DFT results

## orthorhombic AlAsO4 in Cmmm
r2SCAN meta-GGA results
mean phonon frequency (Al): 425 cm-1
mean phonon frequency (As): 324 cm-1
mean phonon frequency (O): 547 cm-1

## MgMnSe2 in P-4m2
r²SCAN+rVV10 results
mean phonon frequency (Mg): 250 cm-1
mean phonon frequency (Mn): 163 cm-1
mean phonon frequency (Se): 139 cm-1

## monoclinic Sr2Cu(PO4)2 in C2/m
r2SCAN meta-GGA results
mean phonon frequency (Sr): 133 cm-1
mean phonon frequency (Cu): 218 cm-1
mean phonon frequency (P): 640 cm-1
mean phonon frequency (O): 498 cm-1

## Ca(SCN)2·4H2O in P3221
r²SCAN+rVV10 results
mean phonon frequency (Ca): 201 cm-1
mean phonon frequency (C): 752 cm-1
mean phonon frequency (O): 373 cm-1
mean phonon frequency (N): 538 cm-1
mean phonon frequency (H): 1637 cm-1
mean phonon frequency (S): 229 cm-1